Calculated properties

single adatom of Cl on a one-layer-thick MoSe2 sheet; r2SCAN+rVV10; distance to the closest Se atom at the energetically most favorable site: 2.52 Å; had at the global-minimum site (zero at the clean surface's outermost atom): 2.40 Å; Bader charge q in the most favorable site: -0.39 e; abs(ms) of the adatom from Hirshfeld partitioning, lowest-energy adsorption site: 0.44 μ_B